First-principles data

Ti3MnRh2 in P4/mmm
functional: r²SCAN
NN Ti–Mn separation: 2.57 Å
NN Ti–Rh separation: 2.64 Å

rubidium barium actinium oxide (Rb3BaAc2O6) in C2/m
functional: r²SCAN
NN Ac–O separation: 2.50 Å
NN Ba–O separation: 2.71 Å
NN Rb–O separation: 2.91 Å